First-principles data

When cubic Rb2RhInH6 [Fm-3m, no. 225] is calculated with DFT-r2SCAN, the high-frequency dielectric constant ε_∞ (r2SCAN) is 9.51. When Na2InGaTe4 [I-4] is calculated with DFT-r2SCAN, the high-frequency dielectric constant ε_∞ (r2SCAN) is 5.93. When orthorhombic RbNbS3 [Cmc2_1, no. 36] is calculated with DFT-r2SCAN, the high-frequency dielectric constant ε_∞ (r2SCAN) is 5.89. We ran DFT-r2SCAN on monoclinic Cs2(HF2)Br [C2/m, no. 12] and found that its high-frequency dielectric constant ε_∞ (r2SCAN) is 2.56. When PbBiO2I [Cmcm] is calculated with DFT-r2SCAN, the high-frequency dielectric constant ε_∞ (r2SCAN) is 6.16. We ran DFT-r2SCAN on HgAl2Se4 [Fd-3m] and found that its high-frequency dielectric constant ε_∞ (r2SCAN) is 8.62. We ran DFT-r2SCAN on tetragonal TlReO4 [I4_1/a, no. 88] and found that its high-frequency dielectric constant ε_∞ (r2SCAN) is 3.77. When orthorhombic NaCuHfSe3 [Cmcm, no. 63] is calculated with DFT-r2SCAN, the high-frequency dielectric constant ε_∞ (r2SCAN) is 8.75.